Simulation summary

Crystal  Case  Functional  Remark  Density of states within about 0.4 eV of the Fermi energy [states/eV per atom]
β-tungsten diphosphide  silver at the tungsten position (Ag_W), 25% Ag doping  HSE06  doubtful: the average over energy may be far from the value at the Fermi level itself, and can even change the other way  0.193